Task: estimate the r²SCAN result for wolframite-type GaO4Ta(010) in #13 (16.7 Å film).
Answer: electron affinity 4.06 eV

Task: estimate the HSE result for trigonal MnO6SrTe(11-20) in #149 (5.1 Å film).
Answer: electron affinity 4.64 eV

Task: estimate the DFT-LDA result for a sheet of CaMnCl4 in P2/m (2 layers).
Answer: electron affinity 4.64 eV

Q: What does r²SCAN+D3(BJ) give for alpha-NaO3V(001) in #15 (11.1 Å film)?
A: The electron affinity is 3.76 eV.

Q: What does GGA-PBEsol give for orthorhombic AgSbSe(010) in #62 (6.4 Å film)?
A: The electron affinity is 4.30 eV.

Q: What does r²SCAN+D3(BJ) give for a sheet of La2GeI2 in R-3m (3 layers)?
A: The electron affinity is 4.42 eV.

Q: What does r²SCAN give for triclinic As4B2GaIn(010) in #1 (5.5 Å film)?
A: The electron affinity is 5.11 eV.

Task: estimate the HSE result for tetragonal AgF4La(101) in #123 (13.2 Å film).
Answer: electron affinity 2.70 eV

Q: What does r²SCAN+rVV10 give for monoclinic Br4Cl2ReTl2(001) in #12 (11.8 Å film) (remark: not the ground state)?
A: The electron affinity is 4.69 eV.

Q: What does HISS give for rhombohedral BInP2(11-20) in #160 (7.3 Å film) (remark: doubtful: this k-mesh is coarse for a metal)?
A: The electron affinity is 4.01 eV.

Task: estimate the r²SCAN result for monoclinic AlCl4Ga(001) in #14 (9.4 Å film).
Answer: electron affinity 2.55 eV

Q: What does GGA-PBEsol give for cubic H6RuSr2(110) in #225 (10.6 Å film)?
A: The electron affinity is 2.05 eV.

Task: estimate the rVV10 result for an isolated sheet of monoclinic GeS2Se2Sn in #11 (1 layer) (remark: doubtful).
Answer: electron affinity 6.03 eV

Task: estimate the TASK result for tetragonal Ag2MgSiTe4(100) in #121 (9.4 Å film) (remark: doubtful: the cells may differ in a second way, such as a distortion that only some of them made, so their differences needn't come from the stated change).
Answer: electron affinity 3.99 eV

Task: estimate the SOGGA result for a (11-20) slab of Cl6CrRbV (about 9 Å thick).
Answer: electron affinity 4.69 eV

Task: estimate the DFT-LDA result for the (100) surface of Al6AsSb5 in C2 (19.3 Å film).
Answer: electron affinity 4.46 eV

Task: estimate the DFT-LDA result for orthorhombic O3SiSr(010) in #33 (5.6 Å film).
Answer: electron affinity 1.12 eV

Q: What does r²SCAN give for tetragonal CaCl4CsRb(100) in #107 (10.6 Å film)?
A: The electron affinity is 0.90 eV.

Q: What does BLYP give for tetragonal K3O4V(100) in #121 (11.1 Å film)?
A: The electron affinity is 0.78 eV.

Q: What does HSE give for N substituting for O in a sheet of NiO2 (1 in 24) (remark: doubtful)?
A: The electron affinity is 7.23 eV.

Task: estimate the HSE result for the (110) surface of BaCuBi in I41md (6.6 Å film).
Answer: electron affinity 2.78 eV

Task: estimate the HSE result for trigonal BrCuINa(11-20) in #156 (8.7 Å film).
Answer: electron affinity 2.32 eV

Task: estimate the HSEsol result for trigonal CuH6IrK2(11-20) in #164 (5.6 Å film).
Answer: electron affinity 1.33 eV

Q: What does BEEF-vdW give for monoclinic Ca2O5W(001) in #5 (10.7 Å film)?
A: The electron affinity is 2.08 eV.

Q: What does HSE give for tetragonal PbS5Sn4(100) in #79 (18.3 Å film)?
A: The electron affinity is 3.24 eV.

Task: estimate the MS-B86bl result for orthorhombic S3Sr(100) in #41 (16.9 Å film) (remark: doubtful: this method may have relaxed the cell to another structure than the given one).
Answer: electron affinity 3.13 eV

Task: estimate the HSE result for tetragonal LaO4V(001) in #88 (5.9 Å film).
Answer: electron affinity 2.84 eV

Task: estimate the r²SCAN+rVV10 result for a sheet of Ga4Se3S in C2/m (3 layers) (remark: doubtful).
Answer: electron affinity 3.75 eV

Q: What does WC give for trigonal BaBr6Ca2(11-20) in #162 (7.4 Å film)?
A: The electron affinity is 2.41 eV.

Task: estimate the r²SCAN+D3(BJ) result for monoclinic Al3As2In2P3(010) in #8 (8.1 Å film).
Answer: electron affinity 4.04 eV

Task: estimate the rSCAN result for monoclinic Al2O3(010) in #14 (6.0 Å film).
Answer: electron affinity 3.45 eV
In the lab, Al2O3 (amorphous) shows an electron affinity of 3 eV.

Task: estimate the GGA-PBEsol result for trigonal As2CsKZn2(11-20) in #164 (4.2 Å film).
Answer: electron affinity 1.83 eV